First-principles data

Zn4SeTe3 in Pmm2, orthorhombic was studied in r²SCAN+D4, where its formation energy per atom equals -0.61 eV per atom.
InGa4BAs6 in P3m1, trigonal was studied in DFT (PBEsol), where its formation energy per atom equals -0.11 eV per atom.
Experimentally, Sb2O5 (C2/c) has a formation enthalpy of -230 kcal/mol (291 K). Within DFT-LDA, antimony(V) oxide in C2/c, monoclinic is found to have a formation energy per atom of -1.27 eV per atom.
FeCoB in Ima2, orthorhombic was studied in WC (remark: doubtful: it includes the strain energy of another functional's geometry), where its formation energy per atom equals -0.32 eV per atom.
V2TiReS8 in Pmm2, orthorhombic was studied in vdW-DF2, where its formation energy per atom equals -0.98 eV per atom.
LaRuAs2 in R-3m was studied in HSE06 hybrid DFT (remark: doubtful: it includes the strain energy of another functional's geometry), where its formation energy per atom equals -0.99 eV per atom.
MgScHf2N in P4/mmm, tetragonal was studied in PET-MAD-S 1.6 (machine-learned potential), where its formation energy per atom equals -0.78 eV per atom.
Within AM05, MgSc2Pd3 in P4/mmm, tetragonal (remark: doubtful: it includes the strain energy of another functional's geometry) is found to have a formation energy per atom of -0.83 eV per atom.